First-principles data

bare (0001) face of beta-Si₃N₄, surface Si atom (bonded to 3 N, and to O of the adsorbate; 1.7 Å below the adsorbate-free surface's top heavy atom; one of 2 alike) beside reacted O3 (split into O (on Si) and O2 (on N and Si)), 0.67 nm⁻² coverage | r²SCAN+rVV10 (remark: the surface is metastable, as it has a lower form; other products may be lower) | smallest bonded Si–N distance: 1.72 Å | Si-N bond length (max): 1.75 Å | silicon–oxygen bond distance to the adsorbate: 1.64 Å